First-principles data

Task: estimate the r²SCAN result for SnHf₂O₆ (space group C2) (remark: doubtful: it includes the strain energy of another functional's geometry).
Answer: formation energy -2.84 eV/atom

Q: What does PET-OMat-S+D3(BJ) (machine-learned potential) give for Sb4Se3Te3 (space group P-1) (-1% biaxial strain in the (001) plane)?
A: The strain energy is 0.995 meV/atom and the average in-plane normal stress (+ tensile, − compressive) is -0.548 GPa.

Q: What does r²SCAN give for ordered GaAs₀.₅Sb₀.₅ (space group R3m) (+4.5% [0001] uniaxial strain)?
A: The a-axis lattice constant is 4.148 angstrom, the lattice parameter c is 42.79 angstrom, the crystallographic density D_x is 5.253 g/cc, the average distance from each atom to its closest neighbor is 2.559 angstrom, the shortest Sb–X distance (X in the first shell) is 2.611 angstrom and the first-shell Sb bond distance (max.) is 2.743 angstrom.

Q: What does PBE+U give for ordered FeTa₀.₅Nb₀.₅O₄ (space group Imm2)?
A: The a-axis lattice constant is 6.708 angstrom, the lattice constant b is 6.711 angstrom and the lattice parameter c is 6.140 angstrom.